{"compound": "Ir2Li3", "space_group": "R-3m, rhombohedral", "method": "GGA-PBEsol", "remark": "the magnetic order is undecided", "maximum local magnetic moment [μB]": 0.17, "magnetic polarization J [T]": 0.00, "abs((N_↑ − N_↓)/(N_↑ + N_↓)) at E_F [%]": 0.0, "energetic preference for ferromagnetism over the lowest-lying alternative ordering [meV per magnetic atom]": -1}
{"compound": "CdClNO3", "space_group": "Pc, monoclinic", "method": "r²SCAN+rVV10", "density ρ [g/cm³]": 3.67, "energy relative to competing phases [meV atom⁻¹]": 44, "atomization energy per atom [eV atom⁻¹]": 3.45}
{"compound": "NaICl6", "space_group": "R-3", "method": "DFT-LDA", "attenuation length at a wavelength of 30.4 nm from time-dependent DFT [nm]": 161.4, "attenuation length at a wavelength of 58.4 nm from time-dependent DFT [nm]": 12.6, "TDDFT reflectance at 30.4 nm [%]": 0.23, "TDDFT reflectance at 58.4 nm [%]": 7.2, "attenuation length at λ = 30.4 nm normalized to its value at λ = 58.4 nm": 12.9}
{"compound": "LiCo4AlO8", "space_group": "F-43m", "method": "r²SCAN", "high-frequency dielectric constant ε_∞": 5.80, "frequency of the lowest Γ-point optical mode [1/cm]": 240, "highest Γ-point phonon frequency including LO–TO splitting [1/cm]": 748, "average frequency of the IR-active modes [1/cm]": 548}
{"compound": "ILaTe", "space_group": "Pmmn, orthorhombic", "method": "r²SCAN", "volume per atom [A^3/atom]": 45.5}
{"compound": "HNSi2Sr6", "space_group": "I4/m, tetragonal", "method": "r²SCAN", "electron effective mass for density of states calculations [m0]": 0.53, "electron effective mass in the lightest direction [m0]": 0.21, "electron effective mass in the heaviest direction [m0]": 0.40, "splitting between the lowest and next conduction bands at the conduction band minimum [eV]": 0.01, "hole density-of-states effective mass [m0]": 1.11, "smallest principal effective mass of holes [m0]": 0.28}
{"compound": "Rb4K6Tl5Cl15", "space_group": "P4/mmm", "method": "r²SCAN+rVV10", "remark": "without LO-TO splitting", "highest optical phonon frequency at Γ [1/cm]": 201}
{"compound": "CdI2-type NiO2", "method": "r²SCAN+U", "formation enthalpy [eV atom⁻¹]": -0.69}
{"compound": "N2SeTh2", "space_group": "P-3m1, trigonal", "method": "HSE", "theoretical bandgap energy [eV]": 2.34}
{"compound": "CaLa3Sb2", "space_group": "I4mm, tetragonal", "method": "GGA-PBEsol", "net magnetic moment μ [μB/atom]": 0.00}
{"compound": "BiKO6Ti2", "space_group": "Pmc21, orthorhombic", "method": "GGA-PBEsol", "formation enthalpy [eV atom⁻¹]": -2.52}
{"compound": "InNaTe2", "space_group": "I4/mcm, tetragonal", "method": "r²SCAN+rVV10", "highest Γ-point phonon frequency without LO–TO splitting [1/cm]": 194, "lowest optical phonon frequency [1/cm]": 48, "in-phase vibration frequency of Na and its periodic replicas [1/cm]": 83}
{"compound": "CdNa2O4Si", "space_group": "Pmn21, orthorhombic", "method": "DD-r²SCANH with spin-orbit coupling", "theoretical bandgap energy [eV]": 6.02}
{"compound": "InNi2Sb", "space_group": "P-6m2, hexagonal", "method": "r²SCAN", "e-ph-limited resistivity at 300 K, minimised over current direction [μΩ-cm]": 5.78, "maximum-to-minimum directional resistivity ratio": 3.32, "electrical resistivity due to phonon scattering at 77 K, calculated with Ziman's formula and the r2SCAN functional [μΩ-cm]": 1.31, "r2SCAN phonon-limited TCR at 300 K [% per K]": 0.355, "Drude mean free time of electrons at 300 K from the r2SCAN functional [fs]": 15.9, "Drude plasma frequency calculated with r2SCAN [eV]": 6.39}
{"compound": "CrF3Na3O3", "space_group": "P1, triclinic", "method": "HSE", "theoretical E_g^dir [eV]": 3.94}
{"compound": "ClCsF", "space_group": "I4/mmm, tetragonal", "method": "r²SCAN+rVV10", "pressure derivative of the average refractive index (dn/dP) [10⁻³ per GPa]": 21.67, "highest photoelastic stress coefficient [per TPa]": 26.4, "maximum acousto-optic figure of merit M_2 for longitudinal waves [10⁻¹⁵ s³/kg]": 23.41, "max. Brillouin FOM (n⁷p²/ρv) [10⁻⁹ m² s/kg]": 397.8}
{"compound": "CuGaS4Zn2", "space_group": "Pmn21, orthorhombic", "method": "DD-r²SCANH with spin-orbit coupling", "offset of the lowest direct gap above the band gap computed with DD-r²SCANH [eV]": 0.00}
{"compound": "L21 AlMnNi2", "method": "r²SCAN", "density ρ [g/cm³]": 6.91, "energy relative to competing phases [meV atom⁻¹]": -14, "atomization energy per atom [eV atom⁻¹]": 4.53, "N(E_F) [per eV per atom]": 0.77}
{"compound": "Br2CaIK", "space_group": "Cmcm, orthorhombic", "method": "r²SCAN+rVV10", "energy separation to the next band at the valence band maximum [eV]": 0.16, "minimum energy separation to the next conduction band for states near the CBM [eV]": 0.06, "minimum VB1–VB2 splitting over states near the VBM [eV]": 0.00, "absolute CBM offset between spin channels [eV]": 0.00, "energy separation between the VBM and the opposite-spin valence band edge [eV]": 0.00, "max(⟨m_e*⟩, ⟨m_h*⟩) [m0]": 1.23}
{"compound": "B3C4CaN", "space_group": "Pmm2, orthorhombic", "system": "carriers: electrons", "method": "a calculation of masses (PBEsol's bands fitted to HSE06's, without spin-orbit coupling)", "HSE06 conduction-band effective mass in the light-mass direction [m0]": 0.18, "maximum eigenvalue of the electron effective mass tensor at the HSE06 level [m0]": 2.03, "density of states effective mass for electrons m_de with the HSE06 hybrid functional [m0]": 1.16, "assured electron density-of-states effective mass (HSE06) [m0]": 1.16, "electron Fermi-surface complexity factor calculated with the HSE06 hybrid functional": 4.5, "assured n-type complexity factor calculated with the HSE06 hybrid functional": 4.5}
{"compound": "Sn2NBr", "space_group": "C2/c", "method": "optB86b-vdW", "density ρ [g/cm³]": 5.62, "energy relative to competing phases [meV atom⁻¹]": 76}
{"compound": "F3Y", "space_group": "P-3m1, trigonal", "method": "HSE", "theoretical E_g^dir [eV]": 9.99}
{"compound": "HfS2", "space_group": "Pa-3, cubic", "method": "r²SCAN, of the electrons alone, at long wavelengths", "refractive index anisotropy (Δn)": 0.000, "refractive index": 3.329, "measured": "HfS2 (P-3m1): refractive index 2.49"}
{"compound": "CsF3", "space_group": "R-3m, rhombohedral", "method": "r²SCAN, of the electrons alone", "refractive index anisotropy (Δn)": 0.647, "refractive index": 1.669}